4H-silicon carbide, V_C-As_Si, 4H polytype, charge +2, spin 1/2, on the hexagonal site of C and the hexagonal site of Si, about C3v symmetry, nucleus: C with 4 Si at 1.88 to 1.89 Å, 4.78 Å from the atom with the most spin, mean of 3 alike by PBEsol on HSE06 geometries => isotropic ¹³C hyperfine coupling a 6.02 MHz, axial ¹³C hyperfine coupling b (A∥ = a + 2b) 1.27 MHz, net spin on the atom (in its Voronoi cell) 0.012 electrons
carbon (C) (Fd-3m), C_i-C_i, charge +1, spin 1/2, about C2h symmetry, nucleus: C with 4 C at 1.52 to 1.65 Å, 2.44 Å from the atom with the most spin, mean of 2 alike by DFT-HSE06 => isotropic ¹³C hyperfine coupling a 9.23 MHz, axial ¹³C hyperfine coupling b (A∥ = a + 2b) 1.82 MHz, net spin on the atom (in its Voronoi cell) 0.010 electrons, net s spin on the atom (in its PAW sphere) 0.001 electrons, net p spin on the atom (in its PAW sphere) 0.004 electrons
beta-silicon nitride (P63/m), C_Si-B_Si, charge 0, spin 1/2, about C1 symmetry, nucleus: C with 3 N at 1.34 to 1.44 Å, part of the defect, 2.57 Å from the atom with the most spin by DD-PBE0 on HSE06 geometries => isotropic ¹³C hyperfine coupling a 0.22 MHz, axial ¹³C hyperfine coupling b (A∥ = a + 2b) 0.86 MHz, net spin on the atom (in its Voronoi cell) -0.001 electrons